Computed values

## disilicon dinitride oxide (Cmc21), oxygen–aluminum defect pair (ON–AlSi), charge -1, spin 1/2, about C1 symmetry, nucleus: Al with 2 O at 1.71 to 1.74 Å and 2 N at 1.83 to 1.84 Å, part of the defect, 3.65 Å from the atom with the most spin
HSE results
remark: this charge is never the stable one; the isotropic part lacks core polarization
a_iso(²⁷Al): -0.11 MHz
axial part b of the aluminum-27 hyperfine interaction (A∥ = A_iso + 2b): 0.24 MHz

## ferroelectric lithium niobate (R3c), niobium-site zirconium (ZrNb)
HSE results
remark: less sure for a partly filled d or f shell; the host's gap is unsure
(3+/+) level relative to the valence band maximum: 1.23 eV
(3+/+) level's depth below the conduction band minimum: 3.90 eV
(+/-) level relative to the valence band maximum: 1.28 eV
(+/-) level's depth below the conduction band minimum: 3.85 eV

## bilayer of boron phosphide on WSSe (S-W-Se from the bottom) with its upper layer shifted 1/6 of the cell's long diagonal from AbA Ab stacking, sites lettered from the bottom, anions in capitals, strained to a common lattice, AbA Bc is at 1/3
r²SCAN+rVV10 results
remark: not checked against measurements
stacking energy relative to AbA Bc: 29.80 meV per unit cell
spacing of the atomic planes bounding the van der Waals gap: 3.675 Å
Δφ (electrostatic potential in vacuum, above minus below): 780.2 mV

## Si vacancy near the interface of nitrided SiO2 on Si0.75Ge0.25(110) strained to Si, at a depth of 2.7 Å in the Si0.75Ge0.25 from interface 1, with 2 Ge + 2 Si as nearest neighbors
r²SCAN results
remark: one site in one model; a nearby site is lower; a lower state of another sort isn't counted; the defect moves or rebonds away from this site; includes a wider rearrangement of the stack; its rebonding leaves an atom further out short of a bond; not converged with the cell's size; the same calculation in HSE06 missed its lab check
defect effective U parameter centered on charge state +1: 0.47 eV
defect effective U parameter centered on charge state 0: 0.56 eV